DFT results

formula & space group & method & V/N [Å^3/atom] \\
\hline
GeSb₂S₄ & R3̄m & r2SCAN+rVV10 & 22.9 \\
La2GeTe & P42/mmc & r2SCAN+rVV10 & 32.5 \\
CaSb₂O₄ & P2₁/m & r²SCAN & 17.1 \\
Tl2WO4 & P-3m1 & r2SCAN+rVV10 & 19.3 \\